Simulation summary

Q: What does PBEsol on r²SCAN+rVV10 geometries give for an unsupported 6-cation-layer HfO₂ (101) slab cleaved from the tetragonal P42/nmc phase (indexed on a 3.6 × 3.6 × 5.2 Å cell, with 2 H2O taken up on each face, doped with 2 Gd for Hf and 1 O vacancy per 45 Å² cell, dopants in the outermost cation layer at the face with the lower vacuum level before doping) (remark: not checked against measurements; includes the doped film's leaving its phase)?
A: The solution energy (taking up bixbyite Gd2O3 and giving off monoclinic HfO2) is -0.710 eV per Gd.